DFT results

We ran DFT-HSE06 on copper incorporated on the hafnium sublattice (CuHf) in monoclinic hafnia (charge -2, spin 1/2, about C1 symmetry, nucleus: O with 1 Cu at 1.93 Å and 2 Hf at 2.01 to 2.08 Å, 1.93 Å from the atom with the most spin) and found that its ¹⁷O A$_{iso}$ is -46.5 MHz, its ¹⁷O anisotropic hfi parameter (A∥ − a)/2 is -11.7 MHz, its quadrupolar coupling constant χ of oxygen-17 is -2.16 MHz, its quadrupolar asymmetry parameter η$_Q$ is 0.43, its local spin population from Voronoi analysis is 0.066 electrons and its l = 0 projected spin population in the atom's PAW sphere is 0.006 electrons.
We ran PBE0-D3(BJ)//ωB97X-D3(BJ) on the Ni(CO)(OH$_2$)⁺ + CO + 2e⁻ channel in electron ionization of gas-phase Ni(CO)$_2$(OH$_2$) (remark: not checked against measurements; the double hybrid and the other functionals disagree) and found that its 0 K thermochemical limit for the reaction is 7.78 eV.
When an isolated Li⁰–C⁰ atom pair (lowest-energy state found, classical scattering from the repulsive branch, as a function of c.m. collision energy) is calculated with scalar-relativistic r2SCAN (remark: not checked against measurements), the momentum-transfer cross section at 100 eV is 0.745 Å², the momentum-transfer cross section at 300 eV is 0.322 Å², the momentum-transfer cross section at 1000 eV is 0.101 Å² and the momentum-transfer cross section at 3000 eV is 0.0259 Å².
When scission of SiCl$_2$I* into SiClI* and Cl* on Si-terminated MnP-type RhSi(011) (cell axes ordered b < a < c) is calculated with rev-vdW-DF2 (remark: this method missed its lab check; the saddle has no imaginary mode on a rigid slab), the E$_{TS}$ − E$_{IS}$, with the adsorbed reactant as initial state is 0.02 eV.
We ran r2SCAN+rVV10 on the reaction Si-O + HF → Si-F + H-O of one molecule with one Si-O bond in amorphous porous organosilicate (SiCOH) with a 2:3 molar ratio of methyl groups to silicon (Si$_{27}$C$_{18}$O$_{45}$H$_{54}$ structural model) (cleavage of one 1.63 Å bond chosen for a low-lying product, between an attacked Si bonded to 3 O and 1 C and a leaving O bridging 2 Si at an angle of 138°) (remark: barely checked against measurements; the glass is a bond-switching model; probably about 0.2 eV too low, to judge by coupled cluster on molecules; the highest of 2 saddles) and found that its saddle-point energy (isolated molecule + pristine glass taken as zero) is 0.82 eV and its E$_{act}$ with respect to the molecule's most favorable state next to the bond is 1.20 eV.
We ran DFT-r2SCAN on an O atom (bonded to 2 In, 1 Ga and 1 Zn; 2.79 Å from the defect) at an O vacancy holding one H (charge +1; as H on metal; the missing O was bonded to 2 Ga and 1 Zn; nearest metals Ga at 1.8 Å, Zn at 2.0 Å, Ga at 2.8 Å, Zn at 3.2 Å and In at 3.3 Å) in non-crystalline InGaZnO$_4$ (remark: such values missed their lab check; a learned potential made the glass) and found that its ¹⁷O quadrupole coupling C_Q (eQV_zz/h) is 2.41 MHz and its η$_Q$ is 0.42.
We ran harmonic transition-state theory on RPBE//rev-vdW-DF2 on SiCl$_3$N(CH$_3$)$_2$(a) → SiCl$_2$N(CH$_3$)$_2$(a) + Cl(a) on CoSi$_2$(110)-Co/Si and found that its log10 k$_b$ (s⁻¹ per site, unit coverages) at 300 °C is 0.7 and its log10 of the fraction of gas-phase collisions with the surface that lead to reaction at 300 °C is -17.4.
When an ordered monolayer of the thiol C6H5F9S (R-SH → RS* + ½ H2, R = 1H,1H,2H,2H-perfluorohexyl) on bare W(110) (2.36 molecules per nm², 1 per cell) is calculated with rev-vdW-DF2 (remark: not checked against measurements), the average reaction energy per adsorbate (uncoated surface and gas as reference, negative = favourable) is -2.85 eV, the reaction energy per unit area relative to the uncoated surface and gas-phase molecules (negative = favorable) is -6.7 eV/nm² and the bare-surface work function Φ$_0$ is 5.07 eV.
When SnHI⁻(g) → SnI(g) + H⁻(g) is calculated with ωB97M-V//ωB97X-D3(BJ) (remark: not checked against measurements), the reaction energy for dissociation at 0 K is 3.30 eV.
When arsenic incorporated on the aluminum sublattice (AsAl) in alpha-aluminum oxide (charge -1, spin 1/2, about C3 symmetry, nucleus: Al with 6 O at 1.79 to 1.99 Å, 3.94 Å from the atom with the most spin, mean of 3 alike) is calculated with DFT-HSE06 (remark: the isotropic part lacks core polarization), the ²⁷Al principal hyperfine constant A$_{ii}$ (smallest in magnitude) is 1.24 MHz, the principal ²⁷Al hyperfine coupling of second-largest magnitude is 1.64 MHz and the largest-magnitude principal value of the ²⁷Al hyperfine tensor is 2.61 MHz.
We ran rev-vdW-DF2 on the surface reaction Co(CO)(NO)(ads) → Co(NO)(ads) + CO(ads) on Co/Si-terminated CoSi(100) with preadsorbed Si at a coverage of 15.4 nm⁻² (lateral cell area: 1.17 nm²) (remark: this method missed its lab check on clean surfaces' barriers; the clean surface was searched harder than the layer) and found that its E$_{TS}$(covered) − E$_{TS}$(clean), both relative to the gas phase is 1.00 eV.
When the gas-phase reaction Al(CH$_3$)$_2$Cl + HI → Al(CH$_3$)ClI + CH$_4$ is calculated with r2SCAN-D4//ωB97X-D3(BJ), the enthalpy of reaction at 298 K is -146.5 kJ/mol.
We ran LC-ωPBE-D3(BJ)/SMD//B3LYP-D4 with no outer waters on the aqueous-phase transformation of the distorted octahedral complex [RuOF$_3$(OH)(H$_2$O)] into the trigonal bipyramidal complex [RuOF$_3$(OH)] (both singlets) (water in the balanced reaction taken as liquid) (remark: not checked against measurements) and found that its ΔG° at 25 °C is -10.1 kJ/mol.
When F-substituted Ru(10$\bar{1}$0) (one host atom replaced in the top layer) (F displaced from the lattice site after relaxation) is calculated with r2SCAN+rVV10 on rescaled rev-vdW-DF2 geometries (remark: the same calculation in rev-vdW-DF2 missed its lab check on pure metals), the F-for-Ru substitutional energy with μ(F) = E(HF, gas) − ½E(H$_2$, gas) and μ(Ru) = E(solid Ru) per atom is 0.27 eV and the E$_{seg}$ (vs. equivalent site 4.6 Å deep, negative when this site is preferred) is -4.11 eV.
When a Ga vacancy near the interface of Al2O3 on GaN(0001) (d = 6.1 Å from interface 1 into GaN, (0001) Ga-face of GaN abutting Al$_2$O$_3$, NN: 4 N) is calculated with TASK (remark: one site in one model; the defect moves or rebonds away from this site; a broken-symmetry spin state; the same calculation in HSE06 missed its lab check), the effective electron correlation energy, U_eff, of the defect in charge state +2 is -0.65 eV and the effective electron correlation energy, U_eff, of the defect in charge state +1 is 0.16 eV.
We ran DFT-PBEsol on polar Pca2₁ HfO$_2$ containing Gd on 6.25% of cation sites together with compensating O-site vacancies on 1.56% of O sites (σ = 0, one Hf$_{30}$Gd$_2$O$_{63}$ SQS supercell, coherent polarization reversal with polar/spacer layer exchange) (remark: not checked against measurements) and found that its relative energy of the reversed state (initial state = 0, dopants not redistributed) is 18.3 meV per formula unit and its spontaneous polarisation along c, taken as half the switched charge is 48.9 μC cm⁻².
When interstitial B at the Σ11 (113)[1-10] symmetric tilt grain boundary in L12 Al3Sc (preferred interstitial site, areal solute density 1/1.11 nm⁻²) is calculated with DFT-r2SCAN (remark: not checked against measurements), the energy change on segregation from an interstitial site in bulk Al$_3$Sc (negative if energetically favourable) is -1.52 eV.
When the SiH$_2$F-GeH$_3$ + HO$_2$⁻ reaction in aqueous solution (Si–Ge bond oxidation, SiGe cluster model) (1 M etchant, 3 extra explicit solvent waters, competing path to the lowest found, oxidation in multiple steps) is calculated with LC-ωPBE-D3(BJ)/SMD//B3LYP-D4 (remark: this method missed its lab check; rough, as a constrained structure stands in for a saddle; ωB97M-V's barriers for Ge and SiGe are far above those from measured etch rates), the Gibbs free energy barrier at 25 °C (largest rise from the reactants or any preceding minimum) is 55.1 kJ/mol.
When the breaking of the Ge-H bond by aqueous OH⁻ in germanium modeled as the cluster GeH(GeH$_3$)$_2$-H (microsolvated by 4 extra waters, 1 mol/L etchant, direct reaction without forming an adduct, not the most favorable path found) is calculated with ωB97M-V/C-PCM//B3LYP-D4 (remark: this method missed its lab check; ωB97M-V's barriers for Ge and SiGe are far above those from measured etch rates), the Gibbs free energy barrier at 25 °C (largest rise from the reactants or any preceding minimum) is 136.1 kJ/mol.
When palladium incorporated on the silicon sublattice (PdSi) in alpha-quartz silicon dioxide (space group P3$_2$21, trigonal) (spin state with total moment 1 μB for defect charge -1 and 0 μB for defect charge -2, metastable form of the defect at charge -1) is calculated with DFT-r2SCAN (remark: a lower state was found), the mass-weighted structural difference ΔQ = (Σ m$_i$ ΔR_i²)^½ between charge states -1 and -2 is 3.81 amu^½ Å and the maximum displacement of any atom between the q = -1 and q = -2 geometries is 0.37 Å.
When monolayer WS$_2$ on monolayer MoS$_2$ in the antiparallel AbA CbC configuration (sites lettered from the bottom, anions in capitals, strained to a common lattice, in an applied vertical field D/ε0, positive upward, atoms held fixed, steps are vacuum above minus below, without the applied field's own drop) is calculated with r2SCAN+rVV10 (remark: not checked against measurements), the dipole potential step at E$_{ext}$ = -2 V/nm is -2009.9 mV, the dipole potential step at E$_{ext}$ = -1 V/nm is -990.1 mV, the dipole potential step at E$_{ext}$ = -0.4 V/nm is -378.3 mV, the dipole potential step at E$_{ext}$ = 0 V/nm is 29.6 mV, the dipole potential step at E$_{ext}$ = 0.4 V/nm is 437.4 mV and the dipole potential step at E$_{ext}$ = 1 V/nm is 1049.6 mV.
When Gd,Ti-codoped polar orthorhombic (Pca2_1) HfO$_2$ with Gd on 6.25% and Ti on 3.12% of the cation sites and compensating vacancies on 1.56% of the O sites (cell and ions relaxed to zero stress, single Hf$_{29}$Gd$_2$TiO$_{63}$ SQS cell) is calculated with HSE06 on r2SCAN+rVV10 geometries (remark: not checked against measurements; 4f levels left out), the calculated bandgap (counting any defect levels) is 4.33 eV.
We ran PBEsol ΔSCF on r2SCAN+rVV10 geometries on an N atom (in C4H11NSi; bonded to 2 C and Si, and to Si of the surface) of reacted SiMe3(NMe2) (split into C4H11NSi (on N and Si), H (on N) and CH3 (on Si)) on clean β-Si$_3$N$_4$(0001) surface (coverage 0.67 × 10¹⁴ cm⁻²) (remark: not checked against measurements; the surface is metastable, as it has a lower form; other products may be lower) and found that its ΔE$_B$(N 1s) relative to N bound to one Si and 2 C in gaseous (CH3)3SiN(CH3)2 is 2.72 eV.
When an isolated P⁰–Hf⁰ atom pair (spin-polarized (unrestricted), lowest state found) is calculated with scalar-relativistic Hartree-Fock (remark: unlike r2SCAN's), the excess of α over β electrons at an interatomic distance of 0.25 Å is 3, the excess of α over β electrons at an interatomic distance of 0.9 Å is 3, the excess of α over β electrons at an interatomic distance of 1.3 Å is 3 and the excess of α over β electrons at an interatomic distance of 1.4 Å is 3.